orthorhombic HfO₂ [Pca2₁, #29], Hf monovacancy, minimum-energy configuration at every charge state by DD-r2SCAN (remark: a doubtful state; not checked against measurements) -> relaxation volume (charge -4, Fermi level at the valence band top) 11.0 Å³, relaxation volume (charge -4, Fermi level at the conduction band bottom) 3.8 Å³, slope of the formation energy with tensile biaxial strain in the (001) plane (charge -4, Fermi level at the valence band top) -172 meV/%, slope of the formation energy with tensile strain under uniaxial stress along [100] (charge -4, Fermi level at the valence band top) 16 meV/%